Simulation summary

Task: estimate the GAM result for Mo3 Nb4 Pt1 (Pmmm, orthorhombic).
Answer: mean density of states in a window of roughly ±0.2 eV centred on E$_F$ 0.768 states/eV per atom